crystal & space group & functional & direct absorption onset at α = 1 μm⁻¹ [eV] & calculated blueshift of the absorption onset from the bandgap [eV] & direct absorption onset at α = 10 μm⁻¹ [eV] & direct absorption coefficient at 589 nm [per μm] & ideal solar cell efficiency η (thickness L = 0.5 μm, direct absorption) [%] \\
\hline
rhombohedral Na$_{3}$Sc$_{2}$(BO$_{3}$)$_{3}$ & R$\bar{3}$c & r2SCAN shifted to the HSE06 gap & 6.39 & 1.00 & 6.76 & 0.00 & 0.0 \\